Simulation summary

Q: What does r2SCAN give for CaPdGa in Pnma (remark: metallic, and in good metals electrons carry most of the heat)?
A: The Pugh's ratio B/G is 4.72, the longitudinal elastic wave velocity (v_l) is 3.93 km s⁻¹, the transverse sound velocity is 1.60 km s⁻¹, the average speed of sound is 1.81 km s⁻¹, the θ_Debye is 198 K and the glass limit of κ_lat is 0.54 W/mK.

Q: What does r2SCAN give for TiCuAu2 in Pmmn?
A: The mean Bader charge on titanium atoms is 1.59 e, the mean Bader charge on copper atoms is 0.10 e and the mean Bader charge on gold atoms is -0.84 e.

Q: What does r2SCAN+rVV10 give for SnS2 in I-42d?
A: The electric field gradient V_zz at Sn is 1.02 ×10²¹ V/m², the Sn quadrupolar asymmetry parameter η_Q is 0.00, the electric field gradient V_zz at S is -17.3 ×10²¹ V/m², the S quadrupolar asymmetry parameter η_Q is 0.46, the size of the S NMR quadrupolar coupling C_Q is 29.0 MHz and the frequency of the uppermost S NQR line is 15.0 MHz.

Task: estimate the r2SCAN result for Pb6(Te2O6)(TeO3)2Br4 in C2/m.
Answer: E_hull 0.0 meV atom⁻¹, cohesive energy 3.75 eV atom⁻¹, ρ 7.19 g/cm³ and formation energy with SOC -1.145 eV atom⁻¹
Experimentally, Pb6(Te2O6)(TeO3)2Br4 (monoclinic) has a density of 7.295 g/cm³ (single crystal, calculated from X-ray cell).

Task: estimate the r2SCAN+U result for Cu3CoO6 in Cmmm.
Answer: plasma frequency 2.16 eV, rms band velocity at the Fermi level 2.83 ×10⁵ m/s, ρ_0λ product 31.2 ×10⁻¹⁶ Ω m², lowest free-carrier plasma energy 1.55 eV, plasma frequency along the direction where it is highest 2.91 eV and resistivity scaling figure of merit ρλ for the best axis 18.7 ×10⁻¹⁶ Ω m²

Q: What does r2SCAN+U give for CaNi2O4 in Cmcm?
A: The Ca 3d partial density of states at the Fermi level per eV per Ca atom is 0.024, the Ni 3d partial density of states at the Fermi level per eV per Ni atom is 0.17 and the O 2p partial density of states at the Fermi level per eV per O atom is 0.20.

Q: What does r2SCAN give for La3Ni3Ga2 in Cmcm?
A: The enthalpy of formation is -0.47 eV atom⁻¹.

Q: What does r2SCAN give for La3Au2Sn2 in C2/m?
A: The reflectance (λ = 450 nm) is 41 %, the reflectance (λ = 550 nm) is 45 %, the reflectance (λ = 633 nm) is 48 % and the reflectance (λ = 650 nm) is 49 %.